| Formula | Space group | Method | Excess enthalpy over a mechanical mixture of F-43m GaP and F-43m AlP [meV atom⁻¹] |
|---|---|---|---|
| AlGa3P4 | P-43m | PET-MAD-S 1.6 (machine-learned potential) | 1.391 |